Calculated properties

crystal	space group	case	method	remark	result
otherwise H-passivated C(110) diamond surface	-	reaction H(g) + CH3* → CH2* + H2(g) (abstraction by a radical) at a surface C atom, neighbouring C atom carrying H, lateral cell area 1.07 nm²	r2SCAN+rVV10	-	ΔE_ZPE of the intrinsic activation barrier (adsorbed state → TS) -0.11 eV; ZPE(TS) − ZPE(separated reactants) -0.05 eV; ZPE correction to the adsorption energy of the unreacted adsorbed state 0.06 eV; change in zero-point energy from the separated reactants to the separated products -0.10 eV
reaction SiF₃-OAl(OH)₂(H₂O) + HF₂⁻ (aqueous Si–O cleavage, Al silicate cluster model)	-	3 additional explicit water molecules, 1 M etchant, associative mechanism	ωB97M-V/SMD//B3LYP-D4	this method missed its lab check; another path, with a much lower barrier, may be taken instead; the metal has fewer neighbors than in many solids, so may react far more easily than its film; the metal may hold too few waters; forms with a further bridge, which can be much lower, were left out	in vacuo electronic energy contribution to the free energy of activation at 25 °C -11.9 kJ/mol; continuum solvation contribution to ΔG‡ at 25 °C 65.5 kJ/mol; ZPE contribution to ΔG‡ at 25 °C -5.0 kJ/mol; thermal enthalpy contribution to ΔG‡ at 25 °C 1.9 kJ/mol; entropic barrier −TΔS‡ at 25 °C -5.6 kJ/mol
the gas-phase dissociative electron attachment e⁻ + Mo(NCMe)2 → Mo(NCMe)⁻ + MeCN	-	NCMe: acetonitrile	PBE0-D3(BJ)//ωB97X-D3(BJ)	not checked against measurements; a ground state's spin is unsure	Eth (thermochemical, 0 K) 1.19 eV
4H-SiC	P63mc	Be on Si's site next to P on C's site, 4H polytype, charge -1, on the Si site with 4 C at 1.89 to 1.90 Å and the C site with 4 Si at 1.89 Å, atom: P with 1 Be at 2.05 Å and 3 Si at 2.14 Å, part of the defect	r2SCAN ΔSCF	such values missed their lab check, which had only other elements	P 2p XPS chemical shift vs. P on the Si site (q = +1) -4.51 eV; initial-state term of ΔEB(P 2p) (reference: P on the Si site, defect charge +1) -4.44 eV; final-state contribution to the P 2p core-level shift relative to P on the Si site in charge state +1 -0.07 eV
glassy Si₄O₅N₂	-	reaction Si-O + H2 → Si-H + H-O of one molecule with one Si-O bond, one site chosen for a low TS energy: bond length 1.69 Å, Si under attack bound to 3 N and 1 O, departing O bound to 2 Si, ∠Si–O–Si = 94°	transition-state theory on r2SCAN+rVV10	not checked against measurements; a learned potential made the glass; other bonds change too; no tunnelling or back reaction	log10 of the frequency factor in s⁻¹ at 900 °C, zero-point term included 10.9
amorphous Ga-Zn oxide (Ga:Zn = 2:1)	-	Zn atom (bonded to 4 O; 2.42 Å from the defect) at interstitial H (charge +1; as a hydroxyl; nearest metals Zn at 2.4 Å, Ga at 2.5 Å, Ga at 2.8 Å, Ga at 2.8 Å and Ga at 2.9 Å)	LAK on r2SCAN geometries	such values missed their lab check; a learned potential made the glass; includes a lasting rearrangement of the glass	⁶⁷Zn quadrupole coupling constant (C_Q) -25.7 MHz
the aqueous cleavage of the Ge-O bond of Ge(OH)3-OGe(OH)3 (a cluster model of GeO2) by F⁻	-	1 further explicit water, etchant at 1 mol/L, associative path	ωB97M-V/SMD//B3LYP-D4	this method missed its lab check; with so few waters the barrier may be far off	in vacuo electronic energy contribution to the free energy of activation at 25 °C 65.5 kJ/mol; continuum solvation contribution to ΔG‡ at 25 °C -0.7 kJ/mol; ZPE contribution to ΔG‡ at 25 °C -4.7 kJ/mol; thermal enthalpy contribution to ΔG‡ at 25 °C -1.0 kJ/mol; entropic barrier −TΔS‡ at 25 °C 1.9 kJ/mol
reaction Pt(MeCp)(CH3)3(g) + CH3CH(CH3)OH(g) → Pt(s) + cyclo[C(CH2)CHCHCHCH](g) + CH3C(CH3)O(g) + 3 CH4(g)	-	-	optB88-vdW//rev-vdW-DF2	this method missed its lab check, putting depositions too far uphill	ΔE_rxn (electronic) -1.28 eV; Gibbs reaction energy at 200 °C, all gases at 1 bar each -3.44 eV; Gibbs reaction energy at 300 °C, all gases at 1 bar each -3.84 eV; Gibbs reaction energy at 400 °C, all gases at 1 bar each -4.23 eV
Au_Ru in a-Ru₇₂B₂₈	-	sample mean, one value per site	PBEsol on r2SCAN geometries	not checked against measurements; a learned potential made the glass	substitutional defect formation energy (bulk Au and bulk Ru reservoirs) 1.08 eV
beta-Ga2O3	C2/m	Sb on Ga's site, charge +1, spin 1/2, on the Ga site with 6 O at a mean 2.00 Å, about Cs symmetry, nucleus: Ga with 4 O at 1.82 to 1.89 Å, 3.51 Å from the atom with the most spin, mean of 3 alike	r2SCAN on HSE06 geometries	this charge is never the stable one; the isotropic part lacks core polarization; in a test radical the isotropic part was over 25% off the all-electron value	isotropic hyperfine parameter a(⁶⁹Ga) 39.1 MHz; Ga-69 dipolar hyperfine constant A_dip (A∥ = A_iso + 2A_dip) 1.29 MHz
amorphous ternary oxide containing indium and zinc in a mole ratio of 1 to 2	-	In atom (bonded to 5 O; 3.31 Å from the defect) at interstitial H (charge -1; as a hydroxyl; nearest metals In at 2.5 Å, In at 2.6 Å, In at 2.8 Å, In at 2.9 Å and In at 3.3 Å)	r2SCAN	not checked against measurements; a learned potential made the glass; metals trap two of the electrons, and in HSE06 such forms are almost never as stable as charge +1; includes a lasting rearrangement of the glass; without the cell's charged background, about 0.2 eV higher per unit of positive charge; with the core hole its sign may differ	In 1s binding energy shift in the initial-state approximation, relative to the In mean in the pristine film 0.22 eV; initial-state contribution to the In 1s binding energy shift, referenced to the same atom with no defect present 0.13 eV
the reaction NH2* + O* → NH* + OH* on Si-terminated HfSi(210) (axes b < c < a)	-	-	RPBE//rev-vdW-DF2	-	activation energy relative to the separately adsorbed reactants 1.42 eV
amorphous phase of In-Ga-Zn-O with 1:1:2 cation stoichiometry	-	Zn atom (bonded to 4 O; 3.82 Å from the defect) at an O vacancy holding two H (charge +2; as one H on metal and a hydroxyl; the missing O was bonded to 2 In and 2 Zn; nearest metals Zn at 1.9 Å, In at 2.2 Å, In at 2.5 Å, Zn at 2.6 Å and Ga at 3.3 Å)	r2SCAN	such values missed their lab check; a learned potential made the glass	⁶⁷Zn quadrupole coupling constant (C_Q) 17.2 MHz; asymmetry ηQ of the quadrupole coupling tensor 0.48
Ir substituted for one Si atom 5.1 Å below the Si-terminated C49-TiSi₂(021) surface	-	axes a < c < b	r2SCAN+rVV10 on rescaled rev-vdW-DF2 geometries	the same calculation in rev-vdW-DF2 missed its lab check on pure metals; the real surface would probably be partly covered by its own adatoms	energy to replace one silicon atom with iridium using the elemental solids as reservoirs 0.14 eV
a-SiBCN containing 8 at.% H (Si₂₈B₂₄N₅₄C₈H₁₀ cell)	-	reaction B-N + CH3OH → B-OCH3 + H-N of one molecule with one B-N bond, representative site, bond length 1.43 Å, first shell of attacked B: 2 N + 1 C, first shell of leaving N: 2 B + 1 Si at 107° and 120° to the bond	rev-vdW-DF2 on r2SCAN+rVV10 geometries	the same calculation in r2SCAN+rVV10 missed its lab check on reaction energies; the glass is a bond-switching model; other bonds change too; this glass's gap and easiest reactions may be those of defects; the attacked bond doesn't fully break	E(product) − E(empty glass) − E(free molecule) -0.36 eV
heavily zirconium-doped GaN (P63mc, 6.25% of the gallium replaced, 2.7×10²¹ dopant atoms/cm³)	-	periodic charge-neutral doping, pristine r2SCAN lattice constants, SOC not included	r2SCAN	the same calculation in HSE06 missed its lab check; dopant states pin the Fermi level, so the carrier count is an estimate	calculated ΔEg on doping (host-like band edges) 0.094 eV